According to PET-OMat-S (machine-learned potential), a Zr substitutional on Y in YScB4 in P6/mmm (1 in every 9 substituted) has a substitutional energy of -1.15 eV. According to r2SCAN, a Ga substitutional on Zn in MgSc2Zn in P4mm (1 in every 8 substituted) has a substitutional energy of -0.47 eV. At the r2SCAN-L level, a Cd substitutional on Sn in Zr6AuSn in Pm-3 (1 in every 4 substituted) (remark: doubtful: it includes the strain energy of another functional's geometry) shows a substitutional energy of 1.24 eV. According to HSE06, a Pd substitutional on Ni in Na2NiH4 in I4/mmm (1 in every 9 substituted) (remark: doubtful: it includes the strain energy of another functional's geometry) has a substitutional energy of -0.44 eV. According to mBEEF, a S substitutional on N in Sc3SnCN in P-3m1 (1 in every 6 substituted) (remark: doubtful: it includes the strain energy of another functional's geometry) has a substitutional energy of 0.71 eV. According to PET-MAD-S 1.6 (machine-learned potential), a Ga substitutional on Pt in Pt2NiAl3 in P-4m2 (1 in every 8 substituted) has a substitutional energy of 1.77 eV. According to rVV10, a Si substitutional on As in Ga4P2AsSb in Pm (1 in every 4 substituted) (remark: doubtful: it includes the strain energy of another functional's geometry) has a substitutional energy of 0.82 eV. At the r2SCAN+D3(BJ)-ATM level, a Cd substitutional on Au in BaMg2Au in R3m (1 in every 8 substituted) (remark: doubtful) shows a substitutional energy of 1.24 eV. At the HSE06 level, a Hg substitutional on Zn in Ti3WZn2 in P4/mmm (1 in every 8 substituted) shows a substitutional energy of 0.12 eV. At the LDA level, an Al substitutional on Cd in chalcopyrite CdSnAs2 (1 in every 8 substituted) (remark: doubtful: it includes the strain energy of another functional's geometry) shows a substitutional energy of -0.36 eV. At the PBEsol level, an Al substitutional on Zn (site 4 of 5) in MgHg2Zn5S8 in P3m1 (1 in every 15 substituted) shows a substitutional energy of 0.33 eV. According to r2SCAN, a Zn substitutional on Co in a sheet of CoAlCl6 (1 in every 4 substituted) (remark: doubtful: the cells may be in different spin or electronic states, so their differences needn't come from the stated change) has a substitutional energy of 1.66 eV. According to WC, a Ba substitutional on Rb (6-fold site) in Rb3RhH6 in Fm-3m (1 in every 12 substituted) (remark: doubtful: it includes the strain energy of another functional's geometry) has a substitutional energy of 0.88 eV. At the PET-MAD-S 1.6 (machine-learned potential) level, a Sb substitutional on Sn in SnGeSi3 in R-3m (1 in every 6 substituted) shows a substitutional energy of 0.26 eV. According to PET-OMat-S (machine-learned potential), an Ag substitutional on Zn in BaZnSn2 in C2/c (1 in every 8 substituted) has a substitutional energy of -0.13 eV. According to vdW-DF3-opt2, a Pb substitutional on In in Au6In in P4/mmm (1 in every 4 substituted) (remark: doubtful: it includes the strain energy of another functional's geometry) has a substitutional energy of 0.70 eV. According to r2SCAN, a Si substitutional on C in Y2CS in R-3m (1 in every 7 substituted) has a substitutional energy of 0.82 eV. At the r2SCAN+D3(BJ)-ATM level, a F substitutional on O (next to 2 Ca and 3 In) in CaIn2O4 in Cmcm (1 in every 16 substituted) (remark: doubtful: it includes the strain energy of another functional's geometry) shows a substitutional energy of 0.22 eV. According to LDA, a Lu substitutional on Y (site 2 of 2) in CaY2ZrO6 in R3 (1 in every 8 substituted) (remark: doubtful: it includes the strain energy of another functional's geometry) has a substitutional energy of 0.18 eV. According to r2SCAN, a Ga substitutional on Si in Y2RuFeSi2 in P-4m2 (1 in every 8 substituted) has a substitutional energy of 0.93 eV. According to PET-OMat-S (machine-learned potential), a N substitutional on Si (site 2 of 2) in ZrTiPt2Si2 in P-4m2 (1 in every 8 substituted) has a substitutional energy of 3.53 eV. According to rev-vdW-DF2, a Sb substitutional on Pb (site 2 of 2) in Pb3Sn2HgSe6 in P-1 (1 in every 9 substituted) (remark: doubtful: it includes the strain energy of another functional's geometry) has a substitutional energy of 0.84 eV. At the rVV10 level, In substituting for Sn in SnSb4Se7 in P21/m (1 in 4) shows a substitutional energy of 0.49 eV. According to HSE06, a Mn substitutional on Co in CoNiCuSi in F-43m (1 in every 8 substituted) (remark: doubtful: it includes the strain energy of another functional's geometry) has a substitutional energy of 0.80 eV. At the PET-MAD-S 1.6+D3(BJ) (machine-learned potential) level, an Ag substitutional on K (site 1 of 2) in K2PbZrSe4 in P2/m (1 in every 8 substituted) shows a substitutional energy of 3.10 eV. At the PET-OMat-S (machine-learned potential) level, a Zn substitutional in α-Ti (1 in every 36 substituted) shows a substitutional energy of -0.25 eV. At the optB88-vdW level, a Zn substitutional on Pd in NbPd2 in Immm (1 in every 18 substituted) (remark: doubtful: it includes the strain energy of another functional's geometry) shows a substitutional energy of 0.31 eV. According to HSE06, a S substitutional on O (6-fold site) in hexagonal La2O3 (1 in every 18 substituted) (remark: doubtful) has a substitutional energy of 1.74 eV. According to PBEsol, Mo substituting for Ti in TiRu2NiAl2 in P4mm (1 in 4) has a substitutional energy of 1.87 eV. According to HSE06, a S substitutional on O (3-fold site) in MgNi4O8 in R-3m (1 in every 16 substituted) (remark: not the ground state; doubtful: it includes the strain energy of another functional's geometry) has a substitutional energy of 1.02 eV. According to HSE06, a Sb substitutional on Ge in FeB-type ZrGe (1 in every 16 substituted) has a substitutional energy of 1.06 eV. According to SCAN+rVV10, a Rh substitutional on Mg in NiAs-type MgTe in P6_3/mmc (1 in every 18 substituted) (remark: doubtful: it includes the strain energy of another functional's geometry) has a substitutional energy of 2.31 eV.